r2SCAN meta-GGA gives CaY$_2$O$_4$ (calcium yttrium oxide) (Fd$\bar{3}$m, #227) a Frohlich binding (hole) of 303 meV and a Frohlich binding (electron) of 176 meV.
r2SCAN meta-GGA gives BeNa$_2$GeCl$_6$ (R3, #146) a Frohlich binding (hole) of 320 meV and a Frohlich binding (electron) of 158 meV.
r2SCAN meta-GGA predicts that WMo3Se8 (P-6m2) has a Frohlich binding (hole) of 1 meV and a Frohlich binding (electron) of 1 meV.
r2SCAN meta-GGA predicts that 2H-GaCuO$_2$ (P6$_3$/mmc, #194) has a Frohlich binding (hole) of 176 meV and a Frohlich binding (electron) of 54 meV.